Calculations on a Si dangling bond (backed by two O and one Ge) with added F near the interface of SiO2 on Ge(001) (1.1 Å into the amorphous SiO2 from interface 2) with DFT-HSE06 (remark: one site in one model; the site was built around H, so may be tight; a lower structure may be missing; not checked against measurements) yield a binding energy (positive if bound) relative to interstitial F 7.1 Å into the Ge (Fermi level at the VBM of Ge) of 2.65 eV, a binding energy (positive if bound) relative to interstitial F 7.1 Å into the Ge (Fermi level at mid-gap of Ge) of 2.98 eV and a binding energy (positive if bound) relative to interstitial F 7.1 Å into the Ge (Fermi level at the CBM of Ge) of 2.98 eV.